Task: estimate the r²SCAN+U result for triclinic Fe2 Li5 O7 (space group P-1).
Answer: formation energy -1.82 eV per atom

Q: What does r²SCAN+rVV10 give for tetragonal Cr2 O6 Os1 (space group P4_2/mnm)?
A: The formation energy is -1.91 eV per atom.

Task: estimate the DFT (PBE) result for Ru2CrSi (space group Fm-3m).
Answer: formation energy -0.42 eV per atom

Task: estimate the DFT (PBE) result for hexagonal ordered KAuTe0.5Se0.5 (space group P-62m).
Answer: formation energy -0.69 eV per atom

Task: estimate the r2SCAN meta-GGA result for K2PbCl6 (space group P21/c).
Answer: formation energy -1.54 eV per atom

Task: estimate the r2SCAN meta-GGA result for hexagonal Ga2 Ge1 Ti6 (space group P-62m).
Answer: formation energy -0.50 eV per atom

Task: estimate the r2SCAN meta-GGA result for trigonal F5 Sn2 Tl1 (space group P3).
Answer: formation energy -2.30 eV per atom

Task: estimate the r2SCAN meta-GGA result for orthorhombic Ag1 C2 F2 K4 O6 (space group Cmce).
Answer: formation energy -1.82 eV per atom

Task: estimate the r2SCAN meta-GGA result for ThFeB (space group I41md).
Answer: formation energy -0.07 eV per atom

Q: What does r²SCAN+rVV10 give for monoclinic H3 K1 O5 S1 (space group Cc)?
A: The formation energy is -1.47 eV per atom.

Task: estimate the r²SCANh result for AgCuB2S4 (space group I-4).
Answer: formation energy -0.38 eV per atom

Task: estimate the r²SCAN+U+rVV10 result for KMnO2 (space group C2/m).
Answer: formation energy -1.95 eV per atom